First-principles data

We ran PBE0-D3(BJ)/SMD//B3LYP-D4 on the aqueous Si(OSiH3)(OH)2-OSiH3 + H3PO4 reaction (Si–O cleavage, SiO2 cluster model) (no further explicit waters, etchant at 1 mol/L, associative path) (remark: this method missed its lab check; in ωB97M-V/SMD it lies below a neighboring minimum, so is no barrier from that side) and found that its Gibbs energy of the second transition state relative to the separated reactants (Si-O breaks, 25 °C) is 62.9 kJ/mol. When the aqueous cleavage of the Si-B bond of SiH2(OH)-BH3⁻ (a cluster model of boron-doped silicon) by HF2⁻ with NH4⁺ (reactants plus 3 explicit H2O, preformed etchant complex conc. 1 M, direct non-adduct route) is calculated with PBE0-D3(BJ)/SMD//B3LYP-D4 (remark: this method missed its lab check; no saddle was found, so a constrained structure stands in for it), the Gibbs energy of the second transition state relative to the separated reactants (Si-F forms and Si-B breaks, 25 °C) is 53.2 kJ/mol. When the aqueous cleavage of the Si-Cl bond of Si(SiH3)3-Cl (a cluster model of silicon after a halogen's etch) by OH⁻ (4 further explicit waters, etchant at 1 mol/L, associative path) is calculated with PBE0-D3(BJ)/SMD//B3LYP-D4 (remark: this method missed its lab check; in ωB97M-V/SMD it lies below a neighboring minimum, so is no barrier from that side), the Gibbs energy of the second transition state relative to the separated reactants (Si-Cl breaks and 2 H transfers, 25 °C) is 9.9 kJ/mol. We ran PBE0-D3(BJ)/SMD//B3LYP-D4 on the splitting of SiH(GeH3)2-GeH3 (model cluster for SiGe) at its Si–Ge bond by the HF2⁻ anion together with the NH4⁺ cation in aqueous medium (extra explicit H2O: 3, etchant: 1 mol/L, preassociated, mechanism: associative) (remark: this method missed its lab check; no saddle was found, so a constrained structure stands in for it; in ωB97M-V/SMD it lies below a neighboring minimum, so is no barrier from that side) and found that its Gibbs energy of the second transition state relative to the separated reactants (Si-Ge breaks and H transfer, 25 °C) is 96.9 kJ/mol. We ran ωB97M-V/C-PCM//B3LYP-D4 on the aqueous cleavage of the Ge-O bond of Ge(SiH3)3-OH (a cluster model of SiGe) by F⁻ (3 further explicit waters, etchant at 1 mol/L, associative path) (remark: this method missed its lab check; in ωB97M-V/SMD it lies below a neighboring minimum, so is no barrier from that side) and found that its Gibbs energy of the second transition state relative to the separated reactants (H transfer, 25 °C) is 60.7 kJ/mol and its Gibbs energy of the third transition state relative to the separated reactants (Ge-O breaks and H transfer, 25 °C) is 73.0 kJ/mol. We ran PBE0-D3(BJ)/SMD//B3LYP-D4 on the aqueous TaO(OH)2-OTaO(OH)2 + HF reaction (Ta–O cleavage, Ta2O5 cluster model) (2 additional explicit waters, etchant concentration 1 mol/L, via initial coordination of the entering group to the metal) (remark: this method missed its lab check; the vibrations don't confirm a saddle; includes the metal's uptake of water; the metal may hold too few waters; forms with a further bridge, which can be much lower, were left out) and found that its Gibbs energy of the second transition state relative to the separated reactants (Ta-O breaks, 25 °C) is -15.8 kJ/mol. We ran ωB97M-V/SMD//B3LYP-D4 on anionic HF2⁻ cleavage of the Si–O bond in Si(CH3)2–O of the cyclic organosilicate low-k model Si(CH3)2O(SiH2O)3, aqueous (3 additional explicit water molecules, 1 M etchant, associative mechanism) (remark: this method missed its lab check; in ωB97M-V/SMD it lies below a neighboring minimum, so is no barrier from that side) and found that its Gibbs energy of the second transition state relative to the separated reactants (Si-O breaks and H transfer, 25 °C) is 65.5 kJ/mol. When the aqueous cleavage of the Si-O bond of SiH2(SiH3)-OH (a cluster model of silicon) by F⁻ (3 additional explicit water molecules, 1 M etchant, associative mechanism) is calculated with r²SCAN-D4/SMD//B3LYP-D4 (remark: this method missed its lab check; no saddle was found, so a constrained structure stands in for it; in ωB97M-V/SMD it lies below a neighboring minimum, so is no barrier from that side), the Gibbs energy of the second transition state relative to the separated reactants (Si-O breaks and H transfer, 25 °C) is 75.8 kJ/mol. When the aqueous cleavage of the Si-Ge bond of SiH-Ge at a corner of a ten-atom cage cut from silicon and capped with H, as on a (111) face, with Si elsewhere (a cluster model of SiGe) by HF2⁻ (3 additional explicit water molecules, 1 M etchant, associative mechanism) is calculated with ωB97M-V/SMD//B3LYP-D4 (remark: this method missed its lab check; no saddle was found, so a constrained structure stands in for it), the Gibbs energy of the second transition state relative to the separated reactants (Si-Ge breaks, 25 °C) is 87.4 kJ/mol. We ran LC-ωPBE-D3(BJ)/SMD//B3LYP-D4 on the aqueous cleavage of the Si-Ge bond of SiH2-Ge on an edge of a ten-atom cage cut from silicon and capped with H, as on a (100) face, with Si elsewhere (a cluster model of SiGe) by F⁻ (3 additional explicit water molecules, 1 M etchant, associative mechanism) (remark: this method missed its lab check; no saddle was found, so a constrained structure stands in for it) and found that its Gibbs energy of the second transition state relative to the separated reactants (Si-Ge breaks, 25 °C) is 94.7 kJ/mol. When the aqueous cleavage of the Si-O bond of Si(CH3)2-O in the ring Si(CH3)2O(SiH2O)3 (a cluster model of a low-k organosilicate) by acid hydrolysis with H3O⁺ (3 further explicit waters, etchant at 1 mol/L, associative path) is calculated with LC-ωPBE-D3(BJ)/SMD//B3LYP-D4 (remark: this method missed its lab check; in ωB97M-V/SMD it lies below a neighboring minimum, so is no barrier from that side; probably too high, as the hydronium must stay beside the bond), the Gibbs energy of the second transition state relative to the separated reactants (Si-O breaks and H transfer, 25 °C) is 100.6 kJ/mol. When the rupture of the Si–H bond on acid (H3O⁺) hydrolysis of Si(OH)3-H in water (3 additional explicit water molecules, 1 M etchant, associative mechanism) is calculated with ωB97M-V/C-PCM//B3LYP-D4 (remark: this method missed its lab check; in ωB97M-V/SMD it lies below a neighboring minimum, so is no barrier from that side; a structure keeps a stray imaginary mode; probably too high, as the hydronium must stay beside the bond), the Gibbs energy of the second transition state relative to the separated reactants (H transfer, 25 °C) is 65.1 kJ/mol.